Relaxed structures from a DFT study of an O vacancy near the interface of SiO2 on Si(110)

They can include metastable forms and reference structures, such as a clean host or a free molecule. Learned potentials proposed many of the starting structures, and made any amorphous part.

A reaction's end (H8O72Si152), relaxed in HSE06:
232
Lattice="10.8886 0 0 0 11.5491 0 -0.1241 0.8352 31.0585" pbc="T T T"
Si 1.523 0.298 0.642
Si 1.524 4.053 0.561
Si 7.935 2.146 0.658
Si 2.861 6.014 0.696
Si 7.957 6.065 0.709
Si 1.447 7.879 0.687
Si 2.735 9.848 0.729
Si 2.926 2.178 0.803
Si 8.075 9.917 0.825
Si 6.632 0.199 0.851
Si 6.677 4.114 0.888
Si 6.692 8.025 0.89
Si 0.019 0.288 2.502
Si 9.511 2.188 2.452
Si 0.033 4.101 2.45
Si 9.535 6.029 2.481
Si 0.002 7.95 2.56
Si 9.552 9.9 2.629
Si 4.069 6.027 2.71
Si 3.999 9.876 2.711
Si 5.357 0.235 2.782
Si 4.072 2.192 2.813
Si 5.401 4.11 2.808
Si 5.377 7.984 2.788
Si 1.3 0.279 4.505
Si 8.19 2.191 4.455
Si 1.296 4.12 4.476
Si 8.197 6.038 4.467
Si 1.306 7.962 4.532
Si 6.831 0.264 4.582
Si 2.641 2.2 4.623
Si 6.847 4.118 4.606
Si 2.655 6.039 4.561
Si 6.839 7.965 4.589
Si 2.638 9.896 4.585
Si 8.19 9.894 4.555
Si 10.858 0.28 6.442
Si 9.506 2.199 6.412
Si 10.855 4.126 6.416
Si 4.066 6.046 6.449
Si 9.509 6.052 6.422
Si 5.431 0.279 6.472
Si 4.069 2.206 6.485
Si 5.438 4.127 6.483
Si -0.027 7.972 6.463
Si 5.428 7.973 6.461
Si 4.065 9.903 6.458
Si 9.517 9.9 6.479
Si 8.138 2.21 8.336
Si 1.348 4.131 8.332
Si 8.138 6.061 8.337
Si 1.354 0.287 8.351
Si 6.782 0.284 8.388
Si 2.711 2.21 8.39
Si 6.785 4.135 8.394
Si 2.709 6.055 8.366
Si 1.357 7.981 8.369
Si 6.781 7.984 8.368
Si 2.712 9.91 8.381
Si 8.138 9.908 8.376
Si 9.509 2.215 10.248
Si -0.022 4.14 10.244
Si 9.515 6.068 10.243
Si -0.017 0.294 10.263
Si 5.426 0.291 10.305
Si 4.068 2.216 10.305
Si 5.421 4.143 10.302
Si 4.066 6.066 10.284
Si -0.009 7.99 10.287
Si 5.421 7.993 10.268
Si 4.066 9.918 10.304
Si 9.523 9.915 10.273
Si 2.691 2.222 12.203
Si 8.147 2.226 12.169
Si 6.792 4.15 12.203
Si 1.339 4.15 12.164
Si 2.698 6.07 12.194
Si 8.154 6.072 12.156
Si 1.347 8 12.219
Si 6.806 8.009 12.151
Si 2.697 9.933 12.22
Si 8.172 9.923 12.188
Si 1.336 11.848 12.189
Si 6.802 11.837 12.209
Si 5.405 8.028 14.017
Si 4.079 2.21 14.096
Si 9.525 2.236 14.067
Si 5.419 4.14 14.114
Si -0.001 4.157 14.09
Si 4.091 6.094 14.085
Si 9.515 6.083 14.066
Si -0.013 7.998 14.145
Si 9.523 9.927 14.113
Si -0.025 11.866 14.105
Si 5.433 11.854 14.123
Si 4.039 9.943 14.158
Si 1.501 4.155 15.915
Si 8.08 6.092 15.915
Si 6.71 8.036 15.921
Si 2.79 2.195 16.043
Si 8.229 2.24 16.011
Si 6.803 4.13 16.009
Si 2.772 6.115 16.019
Si 8.093 9.941 15.974
Si 1.301 11.906 16.046
Si 6.802 11.89 16.038
Si 1.31 7.985 16.103
Si 2.612 9.951 16.07
Si 9.508 5.98 17.744
Si 0.208 4.246 17.808
Si 5.301 8.112 17.805
Si 9.668 2.377 17.909
Si 9.422 9.967 17.891
Si 4.161 2.22 17.985
Si 5.493 4.154 17.972
Si 4.128 6.072 17.959
Si 10.701 7.986 17.956
Si 3.915 10.042 18.014
Si -0.055 11.848 17.997
Si 5.449 11.792 17.969
H 6.421 8.261 18.756
O 8.659 2.814 19.145
O 8.593 5.564 19.062
H 3.255 2.239 19.171
O 1.078 4.423 19.212
O 6.411 4.147 19.349
O 3.191 6.019 19.309
O 8.549 10.05 19.283
O 6.327 11.491 19.33
O 0.863 11.639 19.348
O 3.098 10.269 19.444
Si 7.99 4.192 19.681
Si 1.975 5.387 20.163
H 5.833 6.996 20.216
Si 0.293 7.939 20.25
Si 7.371 10.631 20.212
Si 1.766 10.678 20.294
O 1.095 6.609 20.737
O 1.031 9.305 20.705
H 9.863 7.909 20.906
O 6.712 9.343 20.945
O 8.298 4.244 21.238
Si 5.998 7.931 21.313
O 7.971 11.678 21.288
O 2.533 4.541 21.411
O 1.979 11.466 21.682
O 4.547 8.307 21.934
O 4.95 3.943 22.326
O 3.043 2.117 22.351
O 6.802 7.085 22.446
Si 3.349 3.695 22.495
Si 7.65 0.749 22.742
O 6.591 1.961 22.703
Si 8.715 4.6 22.734
Si 2.06 0.965 22.911
O 9.144 6.163 22.911
O 9.945 3.683 23.208
Si 6.075 3.35 23.34
O 0.667 1.641 23.39
O 9.004 1.227 23.456
Si 8.043 7.219 23.466
Si 4.369 8.373 23.533
O 7.363 4.296 23.588
O 8.327 8.821 23.563
O 6.958 11.137 23.594
Si 10.164 2.241 23.918
O 3.082 9.249 23.892
O 2.954 4.066 24.031
O 4.091 6.871 24.08
O 5.718 8.985 24.203
O 2.665 11.777 24.227
Si 7.161 9.715 24.287
O 5.331 3.195 24.78
O 0.733 10.175 24.787
H 0.284 9.339 24.911
Si 2.34 10.314 24.851
O 7.804 6.793 25.011
Si 3.908 3.764 25.316
O 10.048 2.474 25.529
Si 3.6 6.648 25.604
O 1.994 6.838 25.72
O 7.586 9.985 25.818
O 10.298 7.135 25.976
O 4.052 5.177 26.103
O 9.113 4.846 26.191
Si 8.842 6.434 26.192
O 3.255 2.653 26.274
H 6.576 0.723 26.37
O 2.89 10.082 26.364
O 4.303 7.819 26.451
Si 9.475 3.375 26.748
Si 0.804 6.994 26.789
Si 6.747 10.907 26.865
Si 4.053 9.262 27.138
O 5.328 10.213 27.086
O 8.141 2.772 27.45
O 8.205 7.014 27.547
O 1.408 1.274 27.595
Si 2.674 2.264 27.717
O 1.032 8.297 27.701
O 0.811 5.756 27.793
O 10.53 3.492 27.972
O 7.505 10.911 28.288
O 9.901 12.02 28.392
O 2.205 3.622 28.471
O 9.707 9.427 28.523
O 3.774 1.486 28.613
Si 0.798 4.398 28.634
O 3.834 8.864 28.695
Si 7.469 3.336 28.812
O 7.384 4.93 28.757
Si 0.58 12.105 28.777
O 5.949 2.826 28.897
Si 7.425 6.524 28.86
O 5.917 7.118 28.904
Si 0.377 9.169 28.876
Si 8.961 10.807 28.922
O 1.138 10.595 28.954
Si 4.811 2.046 29.715
Si 4.761 7.96 29.672
O 8.32 2.902 30.131
O 0.724 1.319 30.197
O 0.557 4.744 30.194
O 8.292 6.951 30.167
O 0.49 8.489 30.332
O 3.776 6.952 30.468
O 8.875 10.865 30.527
O 5.519 0.881 30.578
H 3.554 10.69 30.649
O 3.998 3.016 30.718
O 5.52 8.963 30.679
H 5.603 5.019 30.809
